DFT results

Q: What does MS0 give for Al2CuAgSe4 (I-42m, tetragonal)?
A: The electron effective mass m* is 0.15 m0.

Task: estimate the DFT (PBEsol) result for Sn2InCu6Pd6 (C2/m, monoclinic).
Answer: V/N 14 Å3/atom

Q: What does r2SCAN meta-GGA give for the (11-20) ScCsS2 surface (R3m, rhombohedral) (17.2 Å slab)?
A: The electron affinity χ is 1.8 eV.

Task: estimate the HSE06 hybrid DFT result for Cd substituting for Al in a sheet of MgAl2Se4 (1 in 8) (remark: doubtful).
Answer: total spin magnetic moment of the cell 0.000 Bohr magnetons and highest spin moment of any atom 0.000 Bohr magnetons

Task: estimate the r²SCAN+D4 result for the (100) surface of Cu2InAlTe4 (I-4) (12.2 Å film).
Answer: ionization potential 4.9 eV

Task: estimate the HSE06 hybrid DFT result for the (11-20) surface of HgP2 (P63/mmc) (4.9 Å film) (remark: doubtful: this k-mesh is coarse for a metal).
Answer: electron affinity χ 3.5 eV

Q: What does vdW-DF2 give for Cd4HgSSe4 (Imm2) (remark: doubtful: it includes the strain energy of another functional's geometry)?
A: The E_form is -0.5 eV atom⁻¹.

Task: estimate the HSE06 hybrid DFT result for ZnHgSSe (Pm, monoclinic).
Answer: lattice parameter along the a axis 6.691 angstrom, lattice constant b 4.081 angstrom, c 7.150 angstrom, density ρ 6.412 g/cm³, mean nearest-neighbor separation 2.437 angstrom and cell angle beta (conventional cell) 90.04 °

Q: What does r²SCAN+D4 give for neutral H in an interstitial position in Na2K2SSe (P4mm, tetragonal) (24-atom simulation cell, with respect to the elemental phases)?
A: The defect formation enthalpy ΔHf is 1.8 eV.

Q: What does DFT-LDA give for a Zn atom occupying a Ga lattice site (site 1 of 2) in GaSc3O6 (R-3, rhombohedral) (on 1 of 4 sublattice sites) (remark: doubtful: it includes the strain energy of another functional's geometry)?
A: The substitution energy is 3.1 eV.

Task: estimate the HISS result for Ti2PdNiSi4 (Pm).
Answer: density of states N(E) averaged over approximately EF ± 0.4 eV 0.280 states/eV per atom

Task: estimate the PBEsol+DMFT result for RuCo3Rh2 (P-1, triclinic).
Answer: largest long-lived d-shell local moment in the paramagnetic state 0.767 Bohr magnetons, largest instantaneous d-shell magnetic moment 1.650 Bohr magnetons and quasiparticle mass enhancement 1.959